A neutral interstitial carbon atom in Cr3HfGe2 in P63/mmc, no. 194 (36 atoms/cell) was studied in PBEsol (remark: doubtful), where its largest shift of a host atom equals 0.391 Å.
Ca4Au2Ge in R-3m was studied in PET-OMat-S (machine-learned potential), where its bulk modulus equals 39 GPa.
ordered MgIn0.8Al0.2(101) in P4/mmm, no. 123 (slab thickness = 9.4 Å) was studied in optB88-vdW (remark: doubtful), where its density of states within about 0.2 eV of the Fermi level equals 0.480 states/eV per atom.
Ga6Au3Sr2 in P-62m, no. 189 was studied in r2SCAN, where its formation energy equals -0.55 eV/atom.
Al4In4AsP5Sb2 in P1, no. 1 was studied in SevenNet-l3i5+D3(BJ) (machine-learned potential), where its formation energy equals -0.28 eV/atom.
Within r2SCAN, IrTiSc(001) in Pnma, no. 62 (slab thickness = 7.7 Å) is found to have a mean distance to the nearest neighbour of 2.520 Å, a distance between the film's outermost nuclei of 6.529 Å and a shortest distance between two atoms of 2.473 Å.
Within HISS+SOC, a sheet of Ta3TeI7 in P63mc (2 layers) (remark: doubtful) is found to have an electron affinity of 5.00 eV.
Within PET-OMat-S (machine-learned potential), Nb substituting for Sc in ScTiCo2 in P4/mmm (1 in 8) is found to have a substitution energy of 0.82 eV.
The (110) surface of Ti3PN in Cmcm (12.1 Å film) was studied in HSE06, where its density of states within about 0.2 eV of the Fermi level equals 0.410 states/eV per atom.
Within vdW-DF-cx, Al substituting for Co (6-fold site) in Hf4Co7Si6 in Im-3m (1 in 14) (remark: doubtful: it includes the strain energy of another functional's geometry) is found to have a substitution energy of 2.27 eV.
Within PBEsol, selenium-site antimony (site 2 of 2) in Cu2LuLaO2Se2 in P4mm, no. 99 (1 of 8 replaced) is found to have a substitution energy of 1.85 eV.
Within PET-MAD-S 1.6 (machine-learned potential), Cu3Ca2Ge in P63/mmc, no. 194 is found to have a formation energy of -0.28 eV/atom.
Mo3WS6 in Pm was studied in SOGGA11, where its calculated band gap equals 0.00 eV.
Cd3PbSe2TeS in Fmm2, no. 42 was studied in PBEsol, where its formation energy equals -0.43 eV/atom.
Within r2SCAN, Sn2AuPdNi8 in P-1, no. 2 is found to have a density of 10.85 g/cm³, a mean distance to the nearest neighbour of 2.563 Å, a lattice constant a of 4.512 Å, a lattice constant b of 5.985 Å, a lattice constant c of 6.517 Å and a mean distance from Au to its 12 nearest neighbours of 2.642 Å.
Within PBEsol, PtIrW2 in P4/mmm, no. 123 is found to have a lowest optical phonon at the zone centre (negative if imaginary) of 99.50 cm⁻¹.
A nanosheet of W4NbS5Se5 in Cm, no. 8 (2L) was studied in TM (remark: doubtful: the average over energy may be far from the value at the Fermi level itself, and can even change the other way), where its density of states within about 0.2 eV of the Fermi level equals 0.293 states/eV per atom.
SnIn6Ba2 in P-3m1, no. 164 was studied in PET-OMat-S (machine-learned potential), where its formation energy equals -0.38 eV/atom.
Within LDA, CoRh(110) in P4/mmm, no. 123 (slab thickness = 9.2 Å) is found to have a magnetic moment of 1.05 μB/atom.
Within r2SCAN, Ga2ZnRhSc4 in R-3m, no. 166 is found to have a density of states within about 0.4 eV of the Fermi level of 0.490 states/eV per atom.
HfSnO4 in Cmmm was studied in SevenNet-0 (machine-learned potential), where its bulk modulus equals 182 GPa.
Within optPBE-vdW, AlZr2N(11-20) in R-3m, no. 166 (slab thickness = 4.8 Å) is found to have a density of states within about 0.2 eV of the Fermi level of 0.499 states/eV per atom.
A neutral magnesium vacancy in Hg2CdMgSe4 in P3m1, no. 156 (32 atoms/cell) was studied in HSE06 (remark: doubtful: the moment doesn't fit the electron count, so bands are partly filled on this k-mesh), where its calculated widest gap near the Fermi level equals 0.702 eV, its calculated gap between filled and empty levels equals 0.000 eV, its net spin moment of the cell equals 1 μB and its largest spin moment on one atom equals 0.185 μB.
AlK2F6(10-10) in P-3m1, no. 164 (slab thickness = 9.7 Å) was studied in HSE06 (remark: doubtful: it includes the strain energy of another functional's geometry), where its surface energy equals 0.18 J/m2.